Compound & Symmetry & Case & Method & Remark & Formation energy for E$_F$ in the middle of the band gap [eV] \\
\hline
lanthanum diselenide & P2$_1$/c, no. 14 & Br at the Se position (Br$_{\mathrm{Se}}$), Wyckoff site 4e at 0.13, 0.74, 0.13, growth conditions giving the lowest defect formation energy & r²SCAN+rVV10 with HSE06 band edges & further charges may be stable & 0.63 \\
monoclinic sodium metathioantimonite & - & F at the S position (F$_{\mathrm{S}}$), in the growth limit that most favours this defect & r²SCAN with HSE06 band edges & further charges may be stable & 0.98 \\